First-principles data

Task: estimate the DFT (LDA) result for ScAlTe2H2 (Pmm2, orthorhombic) (remark: doubtful: the k-mesh, or the interpolation on it, may be too coarse).
Answer: DOS near EF (about ±0.2 eV) 0.202 states/eV per atom

Q: What does r2SCAN+rVV10 give for CuZr2 (C2/m, monoclinic) (under biaxial strain of -1.2% in the (010) plane)?
A: The DOS near EF (about ±0.2 eV) is 0.918 states/eV per atom.